Simulation summary

| crystal | system | method | remark | reaction energy including product desorption, relative to the separated reactants [eV] |
|---|---|---|---|---|
| amorphous HfO2 with 6.7 OH per nm² | reaction [C4H9S]* + HfCpCl3 → Cl* + [C4H9S]Hf(C5H5)Cl2 (HfCpCl3 = trichloro(cyclopentadienyl)hafnium) at a full inhibitor layer of butanethiol (bound by BuSH + OH* → C4H9S* + H2O; 3.3 per nm²), less one molecule per cell,, 1.19 nm² cell | r2SCAN+rVV10 | not checked against measurements; one patch of a glass that a learned potential made | 0.57 |